A C-for-O substitution (CO) in monoclinic Ga2O3 (3-fold Ga-coordinated O site, mean distance 1.91 Å, total magnetic moment 1 μB for q = +3 and 0 μB for q = +2, metastable configuration for q = +2) was studied in DD-r²SCAN (remark: it has rearranged away from the named sites; one charge is never the lowest (negative U); the host also self-traps holes; such values missed their lab check), where its Eem^vert (h⁺ capture, initial q = +2) equals 1.66 eV and its vertical valence-band-to-defect transition energy, initial charge +3 equals 5.15 eV.

Within CCSD(T)//ωB97X-D3(BJ), the gas-phase dissociative ionization e⁻ + TiMeCl2 → TiMeCl + Cl⁺ + 2 e⁻ (remark: not checked against measurements) is found to have a 0 K thermochemical limit for the reaction of 17.80 eV.